First-principles data

| formula | symmetry | system | functional | remark | result |
|---|---|---|---|---|---|
| 2H-aluminium nitride | - | silicon–titanium defect pair (SiAl–TiAl), charge +1, spin 1/2, about C1 symmetry, nucleus: Ti with 4 N at 1.95 to 2.06 Å, part of the defect and with the most spin | r²SCAN on HSE06 geometries | transition-metal guests' couplings missed their lab check; much of the isotropic part may be the PAW potential's error; the orbital term is left out, and may be large; in a test radical the isotropic part was over 25% off the all-electron value | isotropic ⁴⁷Ti hyperfine coupling a 21.7 MHz |
| aqueous cleavage of the Si-H bond of SiH2(CH3)-H (a cluster model of hydrogen-rich SiC or SiCO) by water | - | in neat water with 3 additional explicit waters, direct route without adduct formation | ωB97M-V/C-PCM//B3LYP-D4 | this method missed its lab check; the change with temperature is unreliable | log10 of the Eyring rate per bond in s⁻¹ (80 °C, in pure water) -9.9; log10 of the Eyring rate per bond in s⁻¹ (160 °C, in pure water) -7.2 |
| 1L-PtS2 on polar 1L α-In2Se3 | - | 2×2 on √3×√3 cells at 30° twist, polar layer strained to fit, change on reversing P from away from PtS2 to toward it | rev-vdW-DF2 | not checked against measurements; sensitive to the choice of valence shells | change in energy 0.91 meV/Å² |
| amorphous-phase InGaZnO4 | - | Zn atom (bonded to 4 O; 2.30 Å from the defect) at an O vacancy with one H 4.1 Å away (charge -1; as H on metal; the missing O was bonded to 2 Ga and 1 Zn; the metals nearest to the vacant site are In at 2.0 Å, In at 2.1 Å, In at 2.4 Å, Ga at 2.8 Å and Ga at 3.5 Å) | HSE06 on r²SCAN geometries | such values missed their lab check; a learned potential made the glass; it may ionize in a larger cell; metals trap two of the electrons, and in HSE06 such forms are almost never as stable as charge +1 | quadrupole coupling C_Q of ⁶⁷Zn 17.5 MHz |
| monoclinic hafnium(IV) oxide | - | calcium–hydrogen defect pair (Ca(Hf)–H(i)), charge -1, atom: O with 1 H at 0.99 Å, 2 Hf at 2.09 to 2.22 Å and 1 Ca at 2.30 Å, 1.0 Å from the defect | r²SCAN ΔSCF | such values missed their lab check | core-level O 1s binding-energy shift (relative to the same site in the perfect crystal) 1.38 eV; core-level O 1s binding-energy shift (relative to the mean over O's sites in the perfect crystal) 1.13 eV; initial-state part of the O 1s shift (relative to the same site in the perfect crystal) 0.67 eV; final-state (screening) part of the O 1s shift (relative to the same site in the perfect crystal) 0.71 eV |
| Mg-Zr co-doped h-BN-like AlN (16.7% Mg, 16.7% Zr of cation sites), constrained to be planar | - | epitaxial constraint: wurtzite-phase (0001), biaxial strain +3%, single quasirandom configuration, Al32Mg8Zr8N48 | r²SCAN+rVV10 | - | volume per cation site 21.25 Å³; c/a ratio 1.317; mean in-plane stress (positive if tensile) -9.0 GPa |
| beta-trisilicon tetranitride | No. 176 | magnesium–silicon defect pair (MgSi–SiN), charge -2, spin 1/2, on the N site with 3 Si at a mean 1.74 Å, about Cs symmetry, nucleus: N with 3 Si at 1.69 to 1.78 Å, 2.83 Å from the atom with the most spin, mean of 2 alike | DD-PBE0 on HSE06 geometries | - | isotropic ¹⁴N hyperfine coupling a 23.5 MHz; axial ¹⁴N hyperfine coupling b (A∥ = a + 2b) 2.85 MHz; quadrupole coupling eQVzz/h of ¹⁴N -2.35 MHz; net spin on the atom (in its Voronoi cell) 0.060 electrons |
| Rh(111) (clean surface) | - | C atom (bonded to H and 2 C, and to Rh of the surface; one of 3 alike) of intact adsorbed Pt(MeCp)Me3, 1.01 nm⁻² coverage | r²SCAN on r²SCAN+rVV10 geometries | partly dissociated, with a bond stretched by over 18% | Bader charge of C (ground state) -0.07 e; Bader charge of C (with the core hole, counting its charge) -1.14 e; adsorbate's gain of Bader electrons with the core hole (which overstates the charge transfer) 0.92; range of the initial-state C 1s shifts over the like atoms (highest less lowest) 0.26 eV |